Formula	Case	Functional	Remark	Stable charge across the gap of amorphous InGa3Zn2O8 [e]
missing O atom near the interface of amorphous Al2O3 with amorphous InGa3Zn2O8	a-InGa3Zn2O8 side of interface 2, d = 0.8 Å	HSE	one site in one model; shallow levels aren't counted; a lower structure may be missing	2
an O vacancy with 2 La in place of 2 Hf beside it near the interface of amorphous HfO2 on amorphous InGa3Zn2O8	0.2 Å into the amorphous HfO2 from interface 1	HISS	one site in one model; shallow levels aren't counted; includes a wider rearrangement of the stack	0.00